{"compound": "bare Mo(110) vs. monoclinic ZrO2(-111) hydroxylated to 4.5 nm⁻² bridging OH", "system": "initial uptake of MoO2Cl2 after the inhibitor acetylacetone (enol) (100 Pa; a full layer wherever it stays), precursor pressure at the surface 10 Pa", "method": "transition-state theory on optB88-vdW//r2SCAN+rVV10 (no better than guessing on published processes)", "remark": "r2SCAN+rVV10 missed its lab check on sticking probabilities; first steps on ideal surfaces, not a film's selectivity; this approach missed its lab check on selectivity; uptake on Mo(110) is rough; uptake on ZrO2 may be too low", "log10 of the uptake rate ratio of Mo(110) to ZrO2 at 250 °C": 3.4, "log10 of the uptake rate ratio of Mo(110) to ZrO2 at 400 °C": 1.9}